Simulation summary

compound & case & functional & NQCC of ¹¹⁵In [MHz] & atomic spin population (Voronoi partitioning) [electrons] \\
\hline
c-In$_{2}$O$_{3}$ & aluminum-nitrogen pair (Al$_{\mathrm{In}}$–N$_{\mathrm{O}}$), charge +2, spin 1/2, on the In site with 6 O at a mean 2.19 Å, about C1 symmetry, nucleus: In with 5 O at 2.10 to 2.17 Å, 3.04 Å from the atom with the most spin & r2SCAN on HSE06 geometries & 312 & 0.010 \\